Computed values

MACE-MPA-0 (machine-learned potential) run on ordered CsSnCl1.5I1.5 (No. 115) finished: lowest zone-centre optic mode frequency (negative when imaginary) = -132.4 cm^-1